First-principles data

When a lone Mo ad-atom on Cu(111) is calculated with transition-state theory on PBEsol with r2SCAN+rVV10's prefactor (remark: the same calculation in r2SCAN+rVV10 missed its lab check on barriers; only a scale, as the barrier is under 3 kT), the rate per path of hopping in the easiest direction (25 °C) is 5.2e+11 s⁻¹, the rate per path of hopping in the easiest direction (100 °C) is 6.1e+11 s⁻¹, the rate per path of hopping in the easiest direction (250 °C) is 7.3e+11 s⁻¹ and the rate per path of hopping in the easiest direction (400 °C) is 8.1e+11 s⁻¹.